We ran MACE-MPA-0 (machine-learned potential) on MoVTiN3 (space group P3m1) (remark: without LO-TO splitting) and found that its top zone-centre optical mode is 482 cm^-1. We ran HSE12s on Ga2CdZnBa (space group Imm2) and found that its volume per atom is 24.2 Å3/atom. When ZnPbMg2S4 (space group Pm) is calculated with HSE06, the mean first-shell distance at the S site is 2.511 Å. We ran PBEsol on ZrTlAg3S4 (space group P-43m) ((001) biaxial strain, ε = -1%) and found that its volume per atom is 25.7 Å3/atom.